Within r2SCAN+rVV10, AsSbTe₂Y₄ [P2/m, #10] is found to have an average QTAIM atomic volume of Y of 16.7 Å3, an average QTAIM atomic volume of Sb of 40.3 Å3, an average QTAIM atomic volume of As of 35.1 Å3 and an average QTAIM atomic volume of Te of 41.0 Å3.

Rh2Pt3Cu3 [Immm] was studied in DFT (r2SCAN), where its average QTAIM atomic volume of Rh equals 14.1 Å3, its average QTAIM atomic volume of Pt equals 16.8 Å3 and its average QTAIM atomic volume of Cu equals 10.2 Å3.